First-principles data

Q: What does r²SCAN+U give for MnGeO<sub>3</sub> perovskite?
A: The largest altermagnetic splitting is 0.16 eV, the mean altermagnetic splitting is 0.019 eV and the lead of the best altermagnetic order over the best other is 3.6 meV per magnetic atom.

Q: What does r²SCAN+U give for Mg<sub>4</sub>Mn<sub>2</sub>HfO<sub>8</sub> in I4/mmm, no. 139?
A: The largest altermagnetic splitting is 0.30 eV, the mean altermagnetic splitting is 0.057 eV and the lead of the best altermagnetic order over the best other is 16.5 meV per magnetic atom.

Task: estimate the r2SCAN result for TcCl<sub>2</sub>F<sub>2</sub> in I-42m, no. 121.
Answer: largest altermagnetic splitting 0.39 eV and lead of the best altermagnetic order over the best other 7.1 meV per magnetic atom

Q: What does r²SCAN+U give for NaMnCl<sub>3</sub> in Pnma, no. 62?
A: The largest altermagnetic splitting is 0.10 eV and the lead of the best altermagnetic order over the best other is 3.9 meV per magnetic atom.

Task: estimate the r2SCAN result for CuCl<sub>2</sub> in C2/c, no. 15.
Answer: largest altermagnetic splitting 0.18 eV, mean altermagnetic splitting 0.036 eV and lead of the best altermagnetic order over the best other 0.2 meV per magnetic atom

Q: What does r²SCAN+U give for CuFeCl<sub>4</sub> in P-42c, no. 112?
A: The largest altermagnetic splitting is 0.17 eV, the mean altermagnetic splitting is 0.033 eV and the lead of the best altermagnetic order over the best other is 0.2 meV per magnetic atom.

Q: What does r²SCAN+U give for iron(II) molybdate (FeMoO4) in I41md?
A: The largest altermagnetic splitting is 0.69 eV, the mean altermagnetic splitting is 0.124 eV and the lead of the best altermagnetic order over the best other is 5.4 meV per magnetic atom.

Task: estimate the r2SCAN result for NaMn2AsSe in I4mm.
Answer: largest altermagnetic splitting 0.71 eV, mean altermagnetic splitting 0.320 eV and lead of the best altermagnetic order over the best other 4.2 meV per magnetic atom

Q: What does r²SCAN+U give for CoMoO(PO4) in Pnma?
A: The largest altermagnetic splitting is 0.10 eV, the mean altermagnetic splitting is 0.014 eV and the lead of the best altermagnetic order over the best other is 3.6 meV per magnetic atom.

Q: What does r²SCAN+U give for Ni2FeF6 in P42/mnm?
A: The largest altermagnetic splitting is 0.02 eV, the mean altermagnetic splitting is 0.008 eV and the lead of the best altermagnetic order over the best other is 4.9 meV per magnetic atom.

Task: estimate the r2SCAN result for LiNbO3-type MnTiO<sub>3</sub>.
Answer: largest altermagnetic splitting 0.06 eV and lead of the best altermagnetic order over the best other 4.7 meV per magnetic atom

Q: What does r²SCAN+U give for Gd2NiRuO6 in P21/c?
A: The largest altermagnetic splitting is 0.16 eV, the mean altermagnetic splitting is 0.041 eV and the lead of the best altermagnetic order over the best other is 1.1 meV per magnetic atom.

Q: What does r2SCAN give for LiCoF<sub>4</sub> in I4<sub>1</sub>md, no. 109?
A: The largest altermagnetic splitting is 0.62 eV, the mean altermagnetic splitting is 0.035 eV and the lead of the best altermagnetic order over the best other is 14.4 meV per magnetic atom.

Task: estimate the r²SCAN+U result for FeOCl in Pmn2<sub>1</sub>, no. 31.
Answer: largest altermagnetic splitting 0.04 eV, mean altermagnetic splitting 0.007 eV and lead of the best altermagnetic order over the best other 0.3 meV per magnetic atom

Task: estimate the r²SCAN+U result for BaNiO2 in I-42d.
Answer: largest altermagnetic splitting 0.20 eV, mean altermagnetic splitting 0.052 eV and lead of the best altermagnetic order over the best other 0.3 meV per magnetic atom

Q: What does r²SCAN+rVV10 give for chalcopyrite MnSiP<sub>2</sub>?
A: The largest altermagnetic splitting is 0.27 eV, the mean altermagnetic splitting is 0.042 eV and the lead of the best altermagnetic order over the best other is 82.2 meV per magnetic atom.